Calculated properties

When NiH (space group Pm-3m) is calculated with DFT-PBE, the volume is 7.3 Å³/atom.

We ran r²SCAN+U on K₂MnPdF₆ (space group P4/mmm) and found that its volume is 15.4 Å³/atom.